Ca5Pd2 (C2/c), relaxed using the r2SCAN functional, b the shortest axis and a the longest by PBEsol + Boltzmann transport with a constant mean free path (remark: the same calculation in r2SCAN missed its lab check) → direction-averaged ordinary low-field Hall coefficient RH at 295 K (negative for electrons) -2.76 ×10⁻¹⁰ m³/C
KCu4S3 (P4/mmm), r2SCAN structure by HSE06 + Boltzmann transport with a constant mean free path (remark: the same calculation in r2SCAN missed its lab check; so anisotropic that a polycrystal's value can lie far from the mean) → normal Hall coefficient at 295 K (low field along a, negative for n-type conduction) 10.7 ×10⁻¹⁰ m³/C, low-field ordinary RH (295 K, H ∥ c) 7.18 ×10⁻¹⁰ m³/C, direction-averaged ordinary low-field Hall coefficient RH at 295 K (negative for electrons) 9.53 ×10⁻¹⁰ m³/C
LaPd2Ga (Pnma), r2SCAN-relaxed structure, c < b < a by HSE06 + Boltzmann transport with a constant relaxation time (remark: the same calculation in r2SCAN missed its lab check on Hall coefficients for a constant mean free path; a component's sign depends on the scattering that is assumed) → normal Hall coefficient at 295 K (low field along a, negative for n-type conduction) 3.38 ×10⁻¹⁰ m³/C, ordinary Hall coefficient for B ∥ b and ωcτ ≪ 1 at 295 K (RH < 0 for electrons) 1.34 ×10⁻¹⁰ m³/C, low-field ordinary RH (295 K, H ∥ c) 3.81 ×10⁻¹⁰ m³/C, direction-averaged ordinary low-field Hall coefficient RH at 295 K (negative for electrons) 2.85 ×10⁻¹⁰ m³/C
NbRh3 (P63/mmc), crystal structure from r2SCAN by r2SCAN+SOC + Boltzmann transport with a constant relaxation time (remark: the same calculation in r2SCAN missed its lab check on Hall coefficients for a constant mean free path; may not be converged) → normal Hall coefficient at 295 K (low field along a, negative for n-type conduction) 1.94 ×10⁻¹⁰ m³/C, low-field ordinary RH (295 K, H ∥ c) 4.64 ×10⁻¹⁰ m³/C, direction-averaged ordinary low-field Hall coefficient RH at 295 K (negative for electrons) 2.84 ×10⁻¹⁰ m³/C
K2Cu5Te5 (Cmcm), crystal structure from r²SCAN, cell edges a, b, c in order of increasing length by HSE06 + Boltzmann transport with a constant mean free path (remark: the same calculation in r2SCAN missed its lab check; without dispersion, so weakly bound layers or chains may lie too far apart; a component's sign depends on the scattering that is assumed; may not be converged; so anisotropic that a polycrystal's value can lie far from the mean; numerically unsure, as it hardly conducts in one direction) → normal Hall coefficient at 295 K (low field along a, negative for n-type conduction) 33.5 ×10⁻¹⁰ m³/C, ordinary Hall coefficient for B ∥ b and ωcτ ≪ 1 at 295 K (RH < 0 for electrons) 27.5 ×10⁻¹⁰ m³/C, low-field ordinary RH (295 K, H ∥ c) -0.155 ×10⁻¹⁰ m³/C, direction-averaged ordinary low-field Hall coefficient RH at 295 K (negative for electrons) 20.3 ×10⁻¹⁰ m³/C
YPdSn (Pnma), relaxed using the r2SCAN functional, b the shortest axis and c the longest by LAK + Boltzmann transport with a constant mean free path (remark: the same calculation in r2SCAN missed its lab check; a component's sign depends on the scattering that is assumed) → normal Hall coefficient at 295 K (low field along a, negative for n-type conduction) 5.78 ×10⁻¹⁰ m³/C, ordinary Hall coefficient for B ∥ b and ωcτ ≪ 1 at 295 K (RH < 0 for electrons) -0.367 ×10⁻¹⁰ m³/C, low-field ordinary RH (295 K, H ∥ c) 3.10 ×10⁻¹⁰ m³/C, direction-averaged ordinary low-field Hall coefficient RH at 295 K (negative for electrons) 2.83 ×10⁻¹⁰ m³/C
L21 LuCu2In, crystal structure from r2SCAN by HSE06 + Boltzmann transport with a constant relaxation time (remark: the same calculation in r2SCAN missed its lab check on Hall coefficients for a constant mean free path; the mean Hall coefficient's sign depends on the scattering that is assumed) → ordinary RH at 295 K (low-field limit, negative if electron-like) -0.609 ×10⁻¹⁰ m³/C
Hf3Si2 (P4/mbm), crystal structure from r2SCAN by LAK + Boltzmann transport with a constant mean free path (remark: the same calculation in r2SCAN missed its lab check; a component's sign depends on the scattering that is assumed) → normal Hall coefficient at 295 K (low field along a, negative for n-type conduction) -0.160 ×10⁻¹⁰ m³/C, low-field ordinary RH (295 K, H ∥ c) 2.21 ×10⁻¹⁰ m³/C, direction-averaged ordinary low-field Hall coefficient RH at 295 K (negative for electrons) 0.631 ×10⁻¹⁰ m³/C
Lu2Ir3Si5 (Ibam), r2SCAN structure, axes c < a < b by PBEsol + Boltzmann transport with a constant relaxation time (remark: the same calculation in r2SCAN missed its lab check on Hall coefficients for a constant mean free path) → normal Hall coefficient at 295 K (low field along a, negative for n-type conduction) 9.26 ×10⁻¹⁰ m³/C, ordinary Hall coefficient for B ∥ b and ωcτ ≪ 1 at 295 K (RH < 0 for electrons) -1.16 ×10⁻¹⁰ m³/C, low-field ordinary RH (295 K, H ∥ c) 6.46 ×10⁻¹⁰ m³/C, direction-averaged ordinary low-field Hall coefficient RH at 295 K (negative for electrons) 4.85 ×10⁻¹⁰ m³/C
La3Ta2N6 (I4/mmm), r2SCAN structure by r2SCAN + Boltzmann transport with a constant mean free path (remark: this method missed its lab check; so anisotropic that a polycrystal's value can lie far from the mean; numerically unsure, as it hardly conducts in one direction) → normal Hall coefficient at 295 K (low field along a, negative for n-type conduction) -35.9 ×10⁻¹⁰ m³/C, low-field ordinary RH (295 K, H ∥ c) -12.9 ×10⁻¹⁰ m³/C, direction-averaged ordinary low-field Hall coefficient RH at 295 K (negative for electrons) -28.2 ×10⁻¹⁰ m³/C
Zr2PdSb3 (P-4m2), r2SCAN structure by HSE06 + Boltzmann transport with a constant relaxation time (remark: the same calculation in r2SCAN missed its lab check on Hall coefficients for a constant mean free path; a component's sign depends on the scattering that is assumed; so anisotropic that a polycrystal's value can lie far from the mean) → normal Hall coefficient at 295 K (low field along a, negative for n-type conduction) 8.22 ×10⁻¹⁰ m³/C, low-field ordinary RH (295 K, H ∥ c) -0.330 ×10⁻¹⁰ m³/C, direction-averaged ordinary low-field Hall coefficient RH at 295 K (negative for electrons) 5.37 ×10⁻¹⁰ m³/C
Hf4Al3 (P6/mmm), crystal structure from r2SCAN by LAK + Boltzmann transport with a constant relaxation time (remark: the same calculation in r2SCAN missed its lab check on Hall coefficients for a constant mean free path; the mean Hall coefficient's sign depends on the scattering that is assumed; so anisotropic that a polycrystal's value can lie far from the mean) → normal Hall coefficient at 295 K (low field along a, negative for n-type conduction) 5.34 ×10⁻¹⁰ m³/C, low-field ordinary RH (295 K, H ∥ c) -22.2 ×10⁻¹⁰ m³/C, direction-averaged ordinary low-field Hall coefficient RH at 295 K (negative for electrons) -3.82 ×10⁻¹⁰ m³/C
alpha-LuAlB4, after r2SCAN structural relaxation, unit cell with c < a < b by HSE06 + Boltzmann transport with a constant relaxation time (remark: the same calculation in r2SCAN missed its lab check on Hall coefficients for a constant mean free path; the mean Hall coefficient's sign depends on the scattering that is assumed; so anisotropic that a polycrystal's value can lie far from the mean) → normal Hall coefficient at 295 K (low field along a, negative for n-type conduction) 4.53 ×10⁻¹⁰ m³/C, ordinary Hall coefficient for B ∥ b and ωcτ ≪ 1 at 295 K (RH < 0 for electrons) -1.58 ×10⁻¹⁰ m³/C, low-field ordinary RH (295 K, H ∥ c) -8.55 ×10⁻¹⁰ m³/C, direction-averaged ordinary low-field Hall coefficient RH at 295 K (negative for electrons) -1.87 ×10⁻¹⁰ m³/C
HfSb2 (P4/nmm), crystal structure from r2SCAN by r2SCAN+SOC + Boltzmann transport with a constant relaxation time (remark: the same calculation in r2SCAN missed its lab check on Hall coefficients for a constant mean free path; may not be converged; so anisotropic that a polycrystal's value can lie far from the mean) → normal Hall coefficient at 295 K (low field along a, negative for n-type conduction) -7.55 ×10⁻¹⁰ m³/C, low-field ordinary RH (295 K, H ∥ c) -0.312 ×10⁻¹⁰ m³/C, direction-averaged ordinary low-field Hall coefficient RH at 295 K (negative for electrons) -5.14 ×10⁻¹⁰ m³/C
Bi5Cu4S10 (C2/m), r2SCAN structure, axes b < c < a by HSE06 + Boltzmann transport with a constant mean free path (remark: the same calculation in r2SCAN missed its lab check; a component's sign depends on the scattering that is assumed; so anisotropic that a polycrystal's value can lie far from the mean) → direction-averaged ordinary low-field Hall coefficient RH at 295 K (negative for electrons) 24.7 ×10⁻¹⁰ m³/C
Sr2Pd3P3 (Immm), crystal structure from r²SCAN, cell edges a, b, c in order of increasing length by PBEsol + Boltzmann transport with a constant mean free path (remark: the same calculation in r2SCAN missed its lab check; a component's sign depends on the scattering that is assumed; so anisotropic that a polycrystal's value can lie far from the mean) → normal Hall coefficient at 295 K (low field along a, negative for n-type conduction) 6.42 ×10⁻¹⁰ m³/C, ordinary Hall coefficient for B ∥ b and ωcτ ≪ 1 at 295 K (RH < 0 for electrons) 9.52 ×10⁻¹⁰ m³/C, low-field ordinary RH (295 K, H ∥ c) 0.765 ×10⁻¹⁰ m³/C, direction-averaged ordinary low-field Hall coefficient RH at 295 K (negative for electrons) 5.57 ×10⁻¹⁰ m³/C
Ni2B (I4/mcm), crystal structure from r2SCAN by r2SCAN + Boltzmann transport with a constant mean free path (remark: this method missed its lab check) → normal Hall coefficient at 295 K (low field along a, negative for n-type conduction) 1.18 ×10⁻¹⁰ m³/C, low-field ordinary RH (295 K, H ∥ c) -1.03 ×10⁻¹⁰ m³/C, direction-averaged ordinary low-field Hall coefficient RH at 295 K (negative for electrons) 0.441 ×10⁻¹⁰ m³/C
pararammelsbergite (NiAs2), crystal structure from r²SCAN, cell edges a, b, c in order of increasing length by r2SCAN+SOC + Boltzmann transport with a constant relaxation time (remark: the same calculation in r2SCAN missed its lab check on Hall coefficients for a constant mean free path; a component's sign depends on the scattering that is assumed) → normal Hall coefficient at 295 K (low field along a, negative for n-type conduction) -16.9 ×10⁻¹⁰ m³/C, ordinary Hall coefficient for B ∥ b and ωcτ ≪ 1 at 295 K (RH < 0 for electrons) -5.22 ×10⁻¹⁰ m³/C, low-field ordinary RH (295 K, H ∥ c) -2.99 ×10⁻¹⁰ m³/C, direction-averaged ordinary low-field Hall coefficient RH at 295 K (negative for electrons) -8.35 ×10⁻¹⁰ m³/C
Na3Pt4Ge4 (I-43m), crystal structure from r2SCAN by r2SCAN + Boltzmann transport with a constant mean free path (remark: this method missed its lab check) → ordinary RH at 295 K (low-field limit, negative if electron-like) 2.34 ×10⁻¹⁰ m³/C
CuBi (Pmma), relaxed using the r2SCAN functional, b the shortest axis and c the longest by LAK + Boltzmann transport with a constant mean free path (remark: the same calculation in r2SCAN missed its lab check; without dispersion, so weakly bound layers or chains may lie too far apart; so anisotropic that a polycrystal's value can lie far from the mean) → normal Hall coefficient at 295 K (low field along a, negative for n-type conduction) 3.29 ×10⁻¹⁰ m³/C, ordinary Hall coefficient for B ∥ b and ωcτ ≪ 1 at 295 K (RH < 0 for electrons) -7.07 ×10⁻¹⁰ m³/C, low-field ordinary RH (295 K, H ∥ c) 1.35 ×10⁻¹⁰ m³/C, direction-averaged ordinary low-field Hall coefficient RH at 295 K (negative for electrons) -0.811 ×10⁻¹⁰ m³/C
Cr3Si-type Nb3Sb, crystal structure from r2SCAN by r2SCAN + Boltzmann transport with a constant relaxation time (remark: this method missed its lab check on Hall coefficients for a constant mean free path; the mean Hall coefficient's sign depends on the scattering that is assumed) → ordinary RH at 295 K (low-field limit, negative if electron-like) -1.69 ×10⁻¹⁰ m³/C
MgZn2-type ScRe2, crystal structure from r2SCAN by HSE06 + Boltzmann transport with a constant relaxation time (remark: the same calculation in r2SCAN missed its lab check on Hall coefficients for a constant mean free path; the mean Hall coefficient's sign depends on the scattering that is assumed) → normal Hall coefficient at 295 K (low field along a, negative for n-type conduction) -1.04 ×10⁻¹⁰ m³/C, low-field ordinary RH (295 K, H ∥ c) 5.55 ×10⁻¹⁰ m³/C, direction-averaged ordinary low-field Hall coefficient RH at 295 K (negative for electrons) 1.16 ×10⁻¹⁰ m³/C
CsCl-type SrCd by PBEsol + Boltzmann transport with electron-phonon scattering (remark: the same calculation in r2SCAN missed its lab check on Hall coefficients for a constant mean free path) → ordinary RH at 295 K (low-field limit, negative if electron-like) 1.14 ×10⁻¹⁰ m³/C, lattice-scattering-limited Hall mobility at 295 K 5.7 cm²/(V s)
ScCu2Si2 (I4/mmm) by r2SCAN + Boltzmann transport with electron-phonon scattering (remark: this method missed its lab check on Hall coefficients for a constant mean free path) → normal Hall coefficient at 295 K (low field along a, negative for n-type conduction) 2.13 ×10⁻¹⁰ m³/C, low-field ordinary RH (295 K, H ∥ c) 0.797 ×10⁻¹⁰ m³/C, direction-averaged ordinary low-field Hall coefficient RH at 295 K (negative for electrons) 1.68 ×10⁻¹⁰ m³/C, lattice-scattering-limited Hall mobility at 295 K based on averages over directions 17 cm²/(V s)
kingstonite (Rh3S4) (C2/m), after r2SCAN structural relaxation, unit cell with c < a < b by LAK + Boltzmann transport with a constant mean free path (remark: the same calculation in r2SCAN missed its lab check; the mean Hall coefficient's sign depends on the scattering that is assumed) → direction-averaged ordinary low-field Hall coefficient RH at 295 K (negative for electrons) 10.1 ×10⁻¹⁰ m³/C
CaIrSi3 (I4mm), crystal structure from r2SCAN by LAK + Boltzmann transport with a constant mean free path (remark: the same calculation in r2SCAN missed its lab check) → normal Hall coefficient at 295 K (low field along a, negative for n-type conduction) 3.23 ×10⁻¹⁰ m³/C, low-field ordinary RH (295 K, H ∥ c) -0.601 ×10⁻¹⁰ m³/C, direction-averaged ordinary low-field Hall coefficient RH at 295 K (negative for electrons) 1.95 ×10⁻¹⁰ m³/C
V3GeN (Cmcm), structure optimized with r2SCAN, axes chosen so that b > c > a by LAK + Boltzmann transport with a constant relaxation time (remark: the same calculation in r2SCAN missed its lab check on Hall coefficients for a constant mean free path; a lower, magnetic state may exist; a component's sign depends on the scattering that is assumed) → normal Hall coefficient at 295 K (low field along a, negative for n-type conduction) -1.48 ×10⁻¹⁰ m³/C, ordinary Hall coefficient for B ∥ b and ωcτ ≪ 1 at 295 K (RH < 0 for electrons) -1.56 ×10⁻¹⁰ m³/C, low-field ordinary RH (295 K, H ∥ c) -5.07 ×10⁻¹⁰ m³/C, direction-averaged ordinary low-field Hall coefficient RH at 295 K (negative for electrons) -2.70 ×10⁻¹⁰ m³/C
BaHg (Pm-3m), crystal structure from r2SCAN by r2SCAN + Boltzmann transport with a constant relaxation time (remark: this method missed its lab check on Hall coefficients for a constant mean free path; the mean Hall coefficient's sign depends on the scattering that is assumed) → ordinary RH at 295 K (low-field limit, negative if electron-like) -0.568 ×10⁻¹⁰ m³/C
Ti2InC MAX phase, crystal structure from r2SCAN by PBEsol + Boltzmann transport with a constant relaxation time (remark: the same calculation in r2SCAN missed its lab check on Hall coefficients for a constant mean free path; the mean Hall coefficient's sign depends on the scattering that is assumed; so anisotropic that a polycrystal's value can lie far from the mean) → normal Hall coefficient at 295 K (low field along a, negative for n-type conduction) -5.71 ×10⁻¹⁰ m³/C, low-field ordinary RH (295 K, H ∥ c) 1.47 ×10⁻¹⁰ m³/C, direction-averaged ordinary low-field Hall coefficient RH at 295 K (negative for electrons) -3.32 ×10⁻¹⁰ m³/C
LuB2C2 (P4/mbm), crystal structure from r2SCAN by r2SCAN + Boltzmann transport with a constant mean free path (remark: this method missed its lab check) → normal Hall coefficient at 295 K (low field along a, negative for n-type conduction) -3.35 ×10⁻¹⁰ m³/C, low-field ordinary RH (295 K, H ∥ c) -1.51 ×10⁻¹⁰ m³/C, direction-averaged ordinary low-field Hall coefficient RH at 295 K (negative for electrons) -2.73 ×10⁻¹⁰ m³/C
TaNiGe (Pnma), relaxed using the r2SCAN functional, b the shortest axis and c the longest by PBEsol + Boltzmann transport with a constant relaxation time (remark: the same calculation in r2SCAN missed its lab check on Hall coefficients for a constant mean free path; a component's sign depends on the scattering that is assumed) → normal Hall coefficient at 295 K (low field along a, negative for n-type conduction) 3.29 ×10⁻¹⁰ m³/C, ordinary Hall coefficient for B ∥ b and ωcτ ≪ 1 at 295 K (RH < 0 for electrons) 2.30 ×10⁻¹⁰ m³/C, low-field ordinary RH (295 K, H ∥ c) -0.821 ×10⁻¹⁰ m³/C, direction-averaged ordinary low-field Hall coefficient RH at 295 K (negative for electrons) 1.59 ×10⁻¹⁰ m³/C
Li2CdSn (Fm-3m) by PBEsol + Boltzmann transport with electron-phonon scattering (remark: the same calculation in r2SCAN missed its lab check on Hall coefficients for a constant mean free path; the lattice has imaginary phonons at 295 K in one or more functionals) → ordinary RH at 295 K (low-field limit, negative if electron-like) 0.392 ×10⁻¹⁰ m³/C, lattice-scattering-limited Hall mobility at 295 K 2.2 cm²/(V s)